DFT results

compound & space group & functional & net spin moment [μB/atom] \\
\hline
manganese titanium nitride (MnTiN2) & I41/amd, No. 141 & r2SCAN & 0.9 \\
Cs2SnI4 & I4/mmm & r2SCAN+rVV10 & 0.0 \\